DFT (PBEsol) run on CaCu5-type LaCu5 in P6/mmm (remark: not checked against measurements) finished: squared Drude plasma energy (along a) = 16.5 eV², squared Drude plasma energy (along c) = 41.7 eV²
LDA + Kubo-Greenwood on PBEsol geometries run on amorphous Ru80Al20, melt-quenched, atoms at rest (remark: the same calculation in r2SCAN missed its lab check on glasses; one sample is partly crystalline; a learned potential made the glass) finished: residual resistivity = 119 μΩ cm
ωB97X-D3(BJ) run on gaseous Se(OMe)⁺, triplet, cation of: methoxoselenium finished: zero-point energy = 1.133 eV, lowest harmonic wavenumber = 90 cm-1, highest harmonic wavenumber = 3235 cm-1
r²SCAN+rVV10//rev-vdW-DF2 run on conversion of the ring species cyclo[CH(O)CH2CH2CHCHCH2CH2CH]* to cyclo[CCH(O)CH2CH2CHCHCH2CH2]* with release of H* onto Ir(111) (remark: the same calculation in rev-vdW-DF2 missed its lab check) finished: activation barrier from the adsorbed reactant = 0.18 eV
HSE06 + one-dimensional multiphonon theory run on alpha-quartz SiO2 in P3221, interstitial Ag, net spin 0 μB at charge +1 and 1 μB at charge 0 (remark: one charge is never the lowest (negative U); one vibration describes it poorly; from an extrapolated curve; near or past the s-wave limit, so it only shows fast capture; such values missed their lab check badly, and real capture can be far faster) finished: direct multiphonon capture cross-section at 300 K (electron capture at charge +1) = 8.3e-12 cm², direct multiphonon capture cross-section at 150 K (electron capture at charge +1) = 1.5e-11 cm², direct multiphonon capture cross-section at 450 K (electron capture at charge +1) = 6.1e-12 cm², direct multiphonon capture coefficient at 300 K (electron capture at charge +1) = 0.00014 cm³/s, activation energy of the capture cross-section near 300 K (electron capture at charge +1) = -0.02 eV
ωB97M-V//r²SCAN+rVV10 run on a-Si3N4 with 4.3 NH2/nm² and 4.3 NH/nm², reaction [C4H10N]H* + Hf(NMe2)4 → [C4H10N]Hf(NMe2)3* + HNMe2 (Hf(NMe2)4 = tetrakis(dimethylamido)hafnium) at a full inhibitor layer of butylamine (bound by BuNH2 → C4H11N*; 1.7 per nm²), 1.16 nm² supercell (remark: not checked against measurements; its edge-sharing tetrahedra may be unusually reactive; one patch of a glass that a learned potential made; other bonds change too; the slab has a lower form) finished: reaction energy (from the separated reactants to the adsorbed products) = -1.60 eV, reaction energy (from the separated reactants to the separated products) = -1.19 eV
ωB97M-V//r²SCAN+rVV10 run on AlEt3 adsorbed on bare amorphous InGaZnO4, molecularly adsorbed at 0.86 per nm² (remark: not checked against measurements; one small patch, and a learned potential made the glass; counts from the monomer, though the vapour can be largely dimers; at best metastable, as a reacted form is lower in r2SCAN+rVV10) finished: adsorption energy (negative if bound) = -2.77 eV
r²SCAN-D4//ωB97X-D3(BJ) run on the gas-phase dissociative ionization e⁻ + AlCl2(SMe) → AlCl(SMe) + Cl⁺ + 2 e⁻ (remark: not checked against measurements) finished: thermochemical threshold energy at 0 K = 17.94 eV
r²SCAN+rVV10 on rescaled rev-vdW-DF2 geometries run on substitutional As impurity at a lattice site 3.1 Å beneath the (100) surface of W (remark: the same calculation in rev-vdW-DF2 missed its lab check on pure metals) finished: substitution energy (As taken from gaseous AsH3 minus 3/2 H2, W returned to solid W) = 1.07 eV, segregation energy (from the like site 4.6 Å deep, negative if this site is favored) = -0.55 eV
scalar-relativistic PBE0 run on isolated neutral Mn–Ru diatomic system, lowest state found, referenced to the free atoms (remark: not checked against measurements) finished: interaction energy (0.6 Å apart) = 984.9 eV, interaction energy (0.7 Å apart) = 532.1 eV, interaction energy (0.8 Å apart) = 296.7 eV, interaction energy (0.9 Å apart) = 171.5 eV, interaction energy (1 Å apart) = 100.8 eV, interaction energy (1.1 Å apart) = 59.18 eV
BEEF-vdW on rescaled rev-vdW-DF2 geometries run on F in place of one Ni atom 4.2 Å below the Al/Ni-terminated NiAl(110) surface (remark: the same calculation in rev-vdW-DF2 missed its lab check on pure metals) finished: substitution energy (F taken from gaseous HF minus ½ H2, Ni returned to ferromagnetic solid Ni) = 1.88 eV
a collision-limit estimate on ωB97M(2)//PBE0-D3(BJ) run on the gas-phase reaction SeI2 → SeI + I (remark: not checked against measurements; spin-orbit coupling is treated only roughly) finished: log10 of an upper bound on the high-pressure rate constant in s⁻¹ (200 °C) = -0.6, log10 of an upper bound on the high-pressure rate constant in s⁻¹ (300 °C) = 2.2, log10 of an upper bound on the high-pressure rate constant in s⁻¹ (400 °C) = 4.2